compound  space group  system  method  remark  surface energy γ [J/m^2]
tetragonal Ru₃Nb₂Ti (110) surface  P4/mmm  8.6 Å thick film  r²SCAN  -  2.4
monoclinic PtBa₂As₂ (010) surface  C2/m  4.3 Å thick film  HSE  doubtful: it includes the strain energy of another functional's geometry  0.6
rhombohedral GaCdSbSe (112̄0) surface  R3m  10.8 Å thick film  HISS+SOC  doubtful: it includes the strain energy of another functional's geometry  0.5
Zr8N2O3  C2/m  (110) surface, 11.0 Å film  GGA-PBEsol  -  2.1